## baddeleyite-type HfO<sub>2</sub>, Ti–H complex (Ti<sub>Hf</sub>–H<sub>i</sub>), net charge +1 e
r2SCAN results
remark: such values missed their lab check
initial-state O 1s BE shift vs. pristine bulk (one atom at 3.0 Å from the defect center, lower-valued of 2 distinct environments there): 0.21 eV
initial-state chemical shift of the oxygen 1s binding energy, referenced to the perfect lattice, for the atom with the higher value of 2 distinct kinds lying 3.0 Å from the centre of the defect: 0.27 eV
initial-state O 1s core-level binding energy shift relative to the pristine crystal for an atom 3.1 Å from the defect center: 0.32 eV
initial-state O 1s core-level binding energy shift relative to the pristine crystal for an atom 3.3 Å from the defect center: 0.20 eV
initial-state O 1s core-level binding energy shift relative to the pristine crystal for an atom 3.7 Å from the defect center: 0.38 eV
initial-state O 1s core-level binding energy shift relative to the pristine crystal for an atom 4.0 Å from the defect center: 0.14 eV